gas-phase dissociation BMe3(PMe3) → BMe3 + PMe3; CCSD(T)//ωB97X-D3(BJ) (remark: not checked against measurements); dissociation energy at 0 K: 0.74 eV
the gas-phase dissociation S(OEt)2 → S(OEt) + OEt; PBE0-D3(BJ)//ωB97X-D3(BJ) (remark: not checked against measurements; a structure keeps a stray imaginary mode); dissociation energy at 0 K: 2.53 eV
gas-phase dissociation GaCpMe2 → GaCpMe + CH3; CCSD(T)//ωB97X-D3(BJ) (remark: not checked against measurements); dissociation energy at 0 K: 3.15 eV
gas-phase dissociation triaz → (CH3)2CHNNNC(CH3)2 + H, parent molecule: the neutral radical of the 1,3-diisopropyltriazenido ligand; CCSD(T)//ωB97X-D3(BJ) (remark: not checked against measurements); dissociation energy at 0 K: 1.45 eV
gas-phase dissociation MoCl(NCMe)2 → MoCl(NCMe) + MeCN, NCMe: acetonitrile; CCSD(T)//ωB97X-D3(BJ) (remark: not checked against measurements; some of this molecule's thresholds have a large triples correction; a ground state's spin is unsure); dissociation energy at 0 K: 1.96 eV
reaction WCl4Br(g) → WCl4(g) + Br(g); CCSD(T)//ωB97X-D3(BJ) (remark: not checked against measurements; some of this molecule's thresholds have a large triples correction); dissociation energy at 0 K: 2.11 eV
unimolecular gas-phase decomposition of Cr(CO)4(N2) to Cr(CO)4 + N2; r2SCAN-D4//ωB97X-D3(BJ) (remark: not checked against measurements); dissociation energy at 0 K: 1.05 eV
gas-phase decomplexation of tetrahydrofuran from BBr3(thf), thf: tetrahydrofuran; CCSD(T)//ωB97X-D3(BJ) (remark: not checked against measurements); dissociation energy at 0 K: 0.89 eV
gas-phase dissociation PtMe2(PMe3) → PtMe2 + PMe3; PBE0-D3(BJ)//ωB97X-D3(BJ) (remark: not checked against measurements); dissociation energy at 0 K: 1.83 eV
gas-phase dissociation Hf(NMe2)3(SMe) → Hf(NMe2)2(SMe) + NMe2; B2GP-PLYP-D3(BJ)//ωB97X-D3(BJ) (remark: not checked against measurements); dissociation energy at 0 K: 4.30 eV
unimolecular gas-phase decomposition of Cr(CO)4(PF3) to Cr(CO)4 + PF3; PBE0-D3(BJ)//ωB97X-D3(BJ) (remark: not checked against measurements); dissociation energy at 0 K: 1.63 eV
gas-phase dissociation Zr(OMe)4(OMe2) → Zr(OMe)3(OMe2) + OCH3; r2SCAN-D4//ωB97X-D3(BJ) (remark: not checked against measurements); dissociation energy at 0 K: 4.61 eV
gas-phase SnCl3(hfac) → SnCl3 + hfac, hfac: hexafluoroacetylacetonato; r2SCAN-D4//ωB97X-D3(BJ) (remark: not checked against measurements); dissociation energy at 0 K: 2.94 eV
gas-phase dissociation RuH(hfac)(CO)2 → Ru(hfac)(CO)2 + H, hfac: hexafluoroacetylacetonato; ωB97M-V//ωB97X-D3(BJ) (remark: not checked against measurements); dissociation energy at 0 K: 2.79 eV
the gas-phase dissociation PH2(NiPr2) → PH2 + NiPr2; B2GP-PLYP-D3(BJ)//ωB97X-D3(BJ) (remark: not checked against measurements); dissociation energy at 0 K: 2.69 eV
gas-phase dissociation ZnMe(NC4H8) → Zn(NC4H8) + CH3, ligand: pyrrolidino; CCSD(T)//ωB97X-D3(BJ) (remark: not checked against measurements); dissociation energy at 0 K: 3.31 eV
reaction MoO2Cl2(AsH3)(g) → MoOCl2(AsH3)(g) + O(g); CCSD(T)//ωB97X-D3(BJ) (remark: not checked against measurements; some of this molecule's thresholds have a large triples correction; a ground state's spin is unsure); dissociation energy at 0 K: 5.70 eV
gas-phase TaCl4(hfac) → TaCl4 + hfac, hfac: hexafluoroacetylacetonato; PBE0-D3(BJ)//ωB97X-D3(BJ) (remark: not checked against measurements); dissociation energy at 0 K: 4.16 eV
gas-phase dissociation MnCp(CO)(OH2) → MnCp(OH2) + CO; B2GP-PLYP-D3(BJ)//ωB97X-D3(BJ) (remark: not checked against measurements; a ground state's spin is unsure; spin-contaminated); dissociation energy at 0 K: 0.80 eV
gas-phase dissociation NiH(iPr-amd) → NiH + iPr-amd, iPr-amd: N,N'-diisopropylacetamidinato; B2GP-PLYP-D3(BJ)//ωB97X-D3(BJ) (remark: not checked against measurements; spin-contaminated); dissociation energy at 0 K: 3.56 eV
gas-phase dissociation SbMe2(OSiMe3) → SbMe(OSiMe3) + CH3; PBE0-D3(BJ)//ωB97X-D3(BJ) (remark: not checked against measurements); dissociation energy at 0 K: 2.48 eV
gas-phase dissociation Hf(OMe)4(NMe3) → Hf(OMe)3(NMe3) + OCH3; ωB97M-V//ωB97X-D3(BJ) (remark: not checked against measurements); dissociation energy at 0 K: 5.19 eV
gas-phase dissociation ScPhCl2 → ScPhCl + Cl; B2GP-PLYP-D3(BJ)//ωB97X-D3(BJ) (remark: not checked against measurements); dissociation energy at 0 K: 5.31 eV
the gas-phase dissociation AsH(OiPr)2 → As(OiPr)2 + H; PBE0-D3(BJ)//ωB97X-D3(BJ) (remark: not checked against measurements); dissociation energy at 0 K: 2.79 eV
Co(CO)2(NO)·py(g) → Co(CO)2(NO)(g) + py(g), py: pyridine; ωB97M-V//ωB97X-D3(BJ) (remark: not checked against measurements; spin-contaminated); dissociation energy at 0 K: 1.07 eV
gas-phase dissociation CoCp(CO)(NCMe) → CoCp(CO) + MeCN, NCMe: acetonitrile; PBE0-D3(BJ)//ωB97X-D3(BJ) (remark: not checked against measurements; a ground state's spin is unsure); dissociation energy at 0 K: 0.45 eV
gas-phase dissociation Ti(OMe)4(OMe2) → Ti(OMe)3(OMe2) + OCH3; B2GP-PLYP-D3(BJ)//ωB97X-D3(BJ) (remark: not checked against measurements); dissociation energy at 0 K: 4.09 eV
gas-phase dissociation Te(tBu)Cl → Te(tBu) + Cl; r2SCAN-D4//ωB97X-D3(BJ) (remark: not checked against measurements); dissociation energy at 0 K: 2.74 eV
the gas-phase dissociation AsH(NEt2)2 → As(NEt2)2 + H; PBE0-D3(BJ)//ωB97X-D3(BJ) (remark: not checked against measurements); dissociation energy at 0 K: 2.71 eV
gas-phase dissociation TiCl3(OEt) → TiCl3 + OEt; CCSD(T)//ωB97X-D3(BJ) (remark: not checked against measurements; some of this molecule's thresholds have a large triples correction; a structure keeps a stray imaginary mode); dissociation energy at 0 K: 4.36 eV
the gas-phase dissociation Cr(C6H6)(CO)3 → Cr(C6H6)(CO)2 + CO; ωB97M-V//ωB97X-D3(BJ) (remark: not checked against measurements; the double hybrid and the other functionals disagree; a ground state's spin is unsure); dissociation energy at 0 K: 1.75 eV
gas-phase dissociation SiEt(OMe)3 → SiEt(OMe)2 + OCH3; CCSD(T)//ωB97X-D3(BJ) (remark: not checked against measurements); dissociation energy at 0 K: 5.33 eV